With GGA-PBEsol, we obtain for a single Pd adatom on α-cristobalite SiO2(101) with 4.9 single silanols per nm² (prior to any reaction with the substrate) (remark: the same calculation in r2SCAN+rVV10 missed its lab check) an E_b = E_slab + E_atom − E_slab+atom of 1.60 eV. With GGA-PBEsol, we obtain for a single Au adatom on Ru(0001), with a quarter layer of O in hcp hollows (2×2) (unreacted with the surface) (remark: the same calculation in r2SCAN+rVV10 missed its lab check) an E_b = E_slab + E_atom − E_slab+atom of 3.14 eV.